Simulation summary

a learned potential, on a structure that the potential relaxed and DFT didn't run on NbSi2As4 in R3m finished: volume by a learned potential, on a structure that it relaxed and DFT didn't = 21.11 Å³ per atom, formation energy by a learned potential, on a structure that it relaxed and DFT didn't = -0.200 eV per atom, energy above rivals by a learned potential, on a structure that it relaxed and DFT didn't = 131 meV per atom